Calculated properties

Formula  Symmetry  System  Method  Remark  Result
transition-state structure for Cl diffusing into NiAl(110) (Al/Ni termination)  -  1.4 Cl per nm², connecting the most stable surface site and the most stable site between 2.15 and 4.3 Å deep  rev-vdW-DF2  the saddle leads to a state with a displaced host atom  vibrational wavenumber of Cl in the frozen host (lower of two modes normal to the path) 204 cm-1; larger of the two chlorine normal-mode frequencies transverse to the reaction path with the host immobilized 278 cm-1
the reaction C2H4* → 2 CH2* on Si-terminated PtSi(011) (axes b < a < c) precovered with 15.8 Si per nm²  -  1.58 nm² cell  rev-vdW-DF2  the barrier may be too high, as the path starts above the reactants' lowest state; the surface itself rearranges; the search may have missed a lower arrangement of the layer  C–C separation in the transition state of the bond undergoing scission 2.32 Å; magnitude of the imaginary frequency at the transition state in the rigid-slab approximation 315 cm-1; transition-state net Bader charge of the adsorbate -1.62 e; ΔZPE‡ (forward) -0.14 eV
C  Fd-3m  As on C's site next to interstitial C, charge +2, spin 1/2, about Cs symmetry, nucleus: As with 4 C at 1.78 to 1.82 Å, part of the defect, 2.35 Å from the atom with the most spin  PBEsol on HSE06 geometries  the isotropic part lacks core polarization; in a test radical the isotropic part was over 25% off the all-electron value  ⁷⁵As isotropic hyperfine coupling constant a$_{iso}$ -13.3 MHz; ⁷⁵As anisotropic hyperfine constant b (A∥ = a + 2b) -1.53 MHz
amorphous Ga-Zn-O with Ga:Zn = 1:5  -  O atom (of a hydroxyl; neighbours Zn at 2.16 Å (which has 4 O), Zn at 2.19 Å (4 O), Zn at 2.19 Å (4 O); H at 0.974 Å; 0.97 Å from the defect) at interstitial H (charge -1; as a hydroxyl; nearest metals Zn at 2.3 Å, Zn at 2.5 Å, Zn at 2.8 Å, Zn at 3.0 Å and Zn at 3.4 Å)  LAK on r2SCAN geometries  such values missed their lab check; a learned potential made the glass; metals trap two of the electrons, and in HSE06 such forms are almost never as stable as charge +1; includes a lasting rearrangement of the glass  ¹⁷O C_Q -5.72 MHz; quadrupole asymmetry parameter η 0.34